Formula & Symmetry & Functional & Remark & ω_max(Γ) [1/cm] \\
\hline
HgPbSn2S3Se & Pm & SOGGA & without LO-TO splitting & 241 \\